First-principles data

Task: estimate the DFT-r2SCAN result for In<sub>2</sub>AsSb (Pmc2<sub>1</sub>).
Answer: cell volume per atom 31.8 A^3/atom

Task: estimate the DFT-PBEsol result for K2AlGaSe4 (C2).
Answer: cell volume per atom 29.1 A^3/atom